Computed values

Within PW91, the (11-20) face of BaCuP (space group P6_3/mmc, No. 194) (6.3 Å thick film) is found to have a theoretical lowest direct band-gap energy E_dir of 0.434 eV.
The (010) face of NaHfGa8 (space group C2/m, No. 12) (4.5 Å thick film) was studied in DFT-PBEsol, where its surface energy σ equals 0.70 J m⁻².
zinc-blende gallium antimonide was studied in DFT (LDA), where its ω_max(Γ) of the simulation cell equals 225.9 cm^-1.
Within rev-vdW-DF2, InGaTe2 (space group Pm, No. 6) (remark: doubtful) is found to have a DOS near EF (about ±0.4 eV) of 0.427 states/eV per atom.
Within PET-OMat-S (machine-learned potential), a neutral Bi-on-Te antisite (next to 3 Bi) in MnBi2Te4 (space group R-3m) (28-atom cell, from the pure elements) (remark: doubtful: it includes the strain energy of another functional's geometry) is found to have a formation energy E_f of 0.44 eV.
Within DFT-PBEsol, the (0001) surface of hcp Sc (space group P63/mmc) (15.3 Å film) is found to have a surface energy σ of 1.40 J m⁻².
Within DFT-PBE, the (001) surface of PtPdSe2S2 (space group P21/c) (5.6 Å film) is found to have an ionization energy of 5.17 eV.
The neutral Sb vacancy (site 2 of 4) in Sb4SeTe5 (space group P1, No. 1) (30-atom supercell, referenced to the pure elements) was studied in PET-MAD-S 1.6 (machine-learned potential), where its formation energy E_f equals 1.23 eV.